| formula | space group | case | functional | remark | result |
|---|---|---|---|---|---|
| p(2×2)-O/Ir(111) (0.25 ML, fcc hollow) | - | surface Ir atom (bonded to 9 Ir, and to Br of the adsorbate; 1.2 Å below the adsorbate-free surface's top heavy atom; one of 2 alike) beside intact adsorbed TiBr4, surface coverage 0.98 nm⁻² | PBEsol ΔSCF on r2SCAN+rVV10 geometries | its lab check passed, but had no case like this; at best metastable, as a reacted form is lower; a bond of the surface opens | Ir 4f7/2 binding energy (referenced to the Fermi level, calibrated to one measured line) 60.46 eV; EB(Ir 4f7/2) − EB(substrate Ir 4f7/2) -0.35 eV |
| aqueous-phase Si–O bond cleavage of Si(NH2)3–OSiH3 (silicon oxynitride cluster) by HF2⁻ in the presence of NH4⁺ | - | with 3 extra water molecules treated explicitly, 1 mol L⁻¹ preassembled etchant, via an associative pathway | r2SCAN-D4/SMD//B3LYP-D4 | this method missed its lab check; the change with temperature is unreliable; probably overstates the barrier, as another protonated group would leave first | common logarithm of the transition-state theory (TST) rate per bond per second with 1 molar pre-associated etchant at 80 °C -1.3 |
| the aqueous cleavage of the Ge-O bond of Ge(OH)-OGeOH (a cluster model of GeO) by HCl | - | 3 further explicit waters, etchant at 1 mol/L, its parts already together, associative path | ωB97M-V/C-PCM//B3LYP-D4 | this method missed its lab check | Gibbs free energy barrier at 25 °C (largest rise from the reactants or any preceding minimum) 24.3 kJ mol⁻¹; common logarithm of the transition-state theory (TST) rate per bond per second with 1 molar pre-associated etchant at 25 °C 8.5 |
| hydroxylated (101) face of α-cristobalite SiO2 with 4.9 OH nm⁻² present as single silanols | - | band of the O-H stretch of weakly hydrogen-bonded OH bonded to Si (the higher in wavenumber of 2 such; 2 modes per cell) at the reacting site before the step O-H* + Hf(MeCp)2Me(OMe) → O-Hf(MeCp)2Me* + MeOH, 1.6 nm² surface cell | r2SCAN+rVV10 | such values missed their lab check in r2SCAN+rVV10 | harmonic band position averaged over modes with intensities as weights 3772 cm⁻¹; harmonic frequency with H replaced by D 2747 cm⁻¹ |
| step Al(C2H5)(ad) + H(ad) → Al(ad) + C2H6(ad) on the Al termination of Ni2Al3(10-11) | - | - | optB88-vdW//rev-vdW-DF2 | the same calculation in rev-vdW-DF2 missed its lab check | transition-state energy relative to the separately adsorbed reactants 1.79 eV |
| monoclinic hafnium(IV) oxide | #14 | Ca-Cu pair (Ca_Hf–Cu_i), defect charge of -1 | DFT-r2SCAN | such values missed their lab check, which had only other elements | initial-state chemical shift of the hafnium 4f binding energy for one atom 3.2 Å from the centre of the defect, referenced to the perfect lattice -0.26 eV; initial-state chemical shift of the hafnium 4f binding energy for one atom 3.6 Å from the centre of the defect, referenced to the perfect lattice -0.16 eV; initial-state chemical shift of the hafnium 4f binding energy for one atom 4.0 Å from the centre of the defect, referenced to the perfect lattice -0.37 eV |
| reaction Cu(P(CH3)3)(Cp)* → Cu(P(CH3)3)* + (Cp)* on Cu(111) | - | - | rev-vdW-DF2 | this method missed its lab check; no saddle, as the path falls straight to the products | energy barrier of the proposed pathway from the adsorbed reactant 0.03 eV; highest energy on the proposed pathway, relative to the vapor-phase reactant -1.68 eV |
| hydroxylated anatase TiO2(001) surface (4.7 terminal OH/nm²) | - | C atom (bonded to 3 H and C; one of 3 alike) of intact adsorbed NEt3, surface coverage 0.78 nm⁻² | r2SCAN ΔSCF on r2SCAN+rVV10 geometries | the real surface's full reconstruction is left out; at best metastable, as a reacted form is lower | C 1s binding energy (referenced to the vacuum level of the adsorbate-free surface, calibrated to one measured line) 290.05 eV |
| A-lanthanum sesquioxide | - | F-vacancy pair (F_O–Vac_O), defect charge -2, electron spin 3/2, sites O (CN 6, ⟨O–La⟩ = 2.73 Å) and O (CN 4, ⟨O–La⟩ = 2.39 Å), point symmetry close to Cs | PBEsol on HSE06 geometries | the ground state is unsure | summed spin population Σρ(F) 0.06 electrons; summed spin population Σρ(La) 1.97 electrons; summed spin population Σρ(O) 0.96 electrons |
| amorphous In-Ga-Zn-O (In:Ga:Zn = 3:2:1) | - | nearest metal to an H on metal at an O vacancy holding one H (charge -1; with two electrons trapped on metals) | LAK ΔSCF on r2SCAN geometries | not checked against measurements; a learned potential made the glass; most sites may ionize in a larger cell; some sites include a lasting rearrangement of the glass; most sites are probably less stable than at charge +1 | Ga 2p ΔBE spread (1σ over the 15 selected sites that are Ga) 0.34 eV; In 3d ΔBE spread (1σ over the 12 selected sites that are In) 0.26 eV; Zn 2p ΔBE spread (1σ over the 4 selected sites that are Zn) 0.36 eV |
| cubic yttrium sesquioxide | #206 | Mn at an interstitial site, in the lowest-energy configuration along its migration path | DFT-PBEsol | depends on the cell's size; a rival form or path lies close; not checked against measurements | relaxation volume for q = +3, EF at the VBM 13.4 Å3; relaxation volume ΔV_rel of the +3 charge state, Fermi energy at the conduction band edge 25.7 Å3 |
| amorphous In-Ga-Zn-O (In:Ga:Zn = 1:2:1) | - | H atom (neighbours Zn at 1.65 Å (which has 3 O), Ga at 1.81 Å (5 O); nearest O at 2.43 and 2.70 Å) at interstitial H (charge -1; as H on metal; nearest metals Zn at 1.6 Å, Ga at 1.8 Å, Ga at 2.6 Å, Ga at 3.2 Å and In at 3.2 Å) | DFT-r2SCAN | such values missed their lab check, which had only other elements; a learned potential made the glass; usually not the lowest form at this charge; includes a lasting rearrangement of the glass | ²H quadrupole coupling constant C_Q 0.066 MHz; electric-field-gradient (EFG) asymmetry η 0.21 |
| diamond cubic Si | Fd-3m | Au on Si's site next to interstitial Fe, charge 0, spin 3/2, about Cs symmetry, nucleus: Si with 4 Si at 2.34 to 2.41 Å and 1 Fe at 2.40 Å, 2.4 Å from the atom with the most spin, mean of 2 alike | PBEsol on HSE06 geometries | another electronic state than HSE06's; not a gapped ground state in this method; the isotropic part lacks core polarization | isotropic HFCC of ²⁹Si 0.68 MHz; ²⁹Si dipolar hyperfine coupling T (A∥ = a_iso + 2T) 2.03 MHz |
| gaseous RuHF | - | name: fluorohydridoruthenium | G0W0@ωB97X-D3(BJ)//ωB97X-D3(BJ) | not checked against measurements; a ground state's spin is unsure | ionisation energy of occupied level 1, counted from the highest, degenerate levels grouped 9.7 eV; ionisation energy of occupied level 2, counted from the highest, degenerate levels grouped 10.0 eV; ionisation energy of occupied level 3, counted from the highest, degenerate levels grouped 11.2 eV; ionisation energy of occupied level 4, counted from the highest, degenerate levels grouped 11.3 eV; ionisation energy of occupied level 5, counted from the highest, degenerate levels grouped 11.9 eV; ionisation energy of occupied level 6, counted from the highest, degenerate levels grouped 12.1 eV |
| cobalt disilicide (CoSi2) | #225 | (111) cleavage with N replacing Si atoms at the fracture plane, C1 fluorite type, N density 2.05 nm⁻² (1/4 planar primitive cells), cell kept neutral, split between atomic planes 1.53 Å apart, Si as the outermost layer on each side | DFT-r2SCAN | r2SCAN probably overstates the clean faces' magnetism | maximum local magnetic moment at a rigid opening of 0.45 Å 0.88 μB; maximum local magnetic moment at a rigid opening of 0.65 Å 0.86 μB; maximum local magnetic moment at a rigid opening of 0.9 Å 0.88 μB; maximum local magnetic moment at a rigid opening of 1.4 Å 1.18 μB; maximum local magnetic moment at a rigid opening of 2.2 Å 1.27 μB; largest magnetic moment on any atom after complete rigid separation 1.27 μB |
| gas-phase dissociative ionization e⁻ + SiF2(NHtBu) → SiF(NHtBu) + F⁺ + 2 e⁻ | - | - | CCSD(T)//ωB97X-D3(BJ) | not checked against measurements | thermodynamic energy threshold E_thr at 0 K 21.84 eV |
| self-supporting (110) sphalerite-type ZnO film (F-43m) containing 10 cation layers | - | indices based on a 4.5 × 4.5 × 4.5 Å unit cell, 2×2 supercell, coverage of 6 H2O per 58 Å² on each side | PBEsol on r2SCAN+rVV10 geometries | the same calculation in r2SCAN+rVV10 missed its lab check | specific surface energy (mean of both faces, relative to the crystal and free H2O at 0 K) -0.69 J m-2; reaction energy per H2O taken up by the bare film (negative if exothermic) -1.052 eV |
| Zn2SnO4 (P4122) with Ti on 3.12% of the Zn sites (7.7×10²⁰ cm⁻³) | - | periodic array of neutral dopants, site beside 6 O, at the undoped r2SCAN lattice, no spin-orbit coupling | DFT-r2SCAN | not checked against measurements | average energy of the next-to-lowest minority-spin Ti d band within the conduction band, from the valence band edge 5.18 eV; bottom of the second-lowest minority-channel Ti d state in the conduction band, referenced to the valence band top 5.02 eV; upper edge of the second-lowest spin-minority Ti d level lying in the CB, above E_VBM 5.46 eV; titanium (Ti) d level filling, second-lowest minority-spin level in the conduction band 0.0 %; localisation on Ti of the next-to-lowest minority-spin Ti d level in the conduction band 40 % |
| the gas-phase ligand exchange RhF6 + Al(C2H5)3 → Rh(C2H5)F5 + Al(C2H5)2F | - | - | ωB97X-D3(BJ) | a species has a lower, rearranged form; a species is a high-lying quartet, not what would really form | r_Rh–C (new bond in product 1) 2.31 Å; Rh–C Mayer bond order in the first product (new bond) 0.56; charge on Rh in the first product from Hirshfeld population analysis 0.84 e |
| a single Bi adatom on a free monolayer of MoS2, with one top S in 16 missing | - | unreacted with the surface | r2SCAN+rVV10 | this method missed its lab check | E_bind vs. free atom (> 0 if bound) 2.93 eV |
| wurtzite aluminium nitride | - | Mn dopant on an Al site, charge +1, spin 3/2, about Cs symmetry, nucleus: Mn with 4 N at 1.87 to 1.90 Å, part of the defect and with the most spin | r2SCAN on HSE06 geometries | transition-metal guests' couplings missed their lab check; the orbital term is left out, and may be large | isotropic part of the manganese-55 hyperfine interaction -69.3 MHz; axial hyperfine constant b(⁵⁵Mn) (A∥ = A_iso + 2b) -24.1 MHz |
| surface reaction CH3CH(CH)NC(CH3)NCH(CH2)CH3* + O* ⟶ CH3CH(CH)NC(CH3)NCH(CH)CH3* + OH* on the Co(0001) slab | - | - | harmonic transition-state theory on optB88-vdW//rev-vdW-DF2 | the same calculation in rev-vdW-DF2 missed its lab check on barriers; the barrier may be far too high, as the path may not begin at the reactant's lowest pose | log10 of the forward rate coefficient in s⁻¹ per surface site at 200 °C, for unit coverages of the reactants 1.3; log10 of the forward rate coefficient in s⁻¹ per surface site at 300 °C, for unit coverages of the reactants 3.4; log10 of the forward rate coefficient in s⁻¹ per surface site at 400 °C, for unit coverages of the reactants 4.9; log10 kb (s⁻¹ per site, unit coverages) at 300 °C 3.6 |
| amorphous Y2O3 with one added Mo atom | - | Fermi level at the middle of the band gap | PBEsol on r2SCAN geometries | not checked against measurements; a learned potential made the glass; this method may prefer other sites | equilibrium charge state 4 e |
| single W adatom on Ta(110) with Mg in a quarter of its top layer | - | - | r2SCAN+rVV10 | the adatom is metastable, as it's lower once it enters or rearranges the surface; the added element's arrangement is assumed | adatom–Ta bond length (shortest) at the most stable site 2.51 Å; vertical adatom height in the most favourable adsorption site, referenced to the clean surface's outermost atom 1.14 Å; Bader charge in the ground-state adsorption site -0.92 e; magnitude of the Hirshfeld atomic spin population N↑ − N↓ of the adatom at the minimum-energy site 0.00 μB |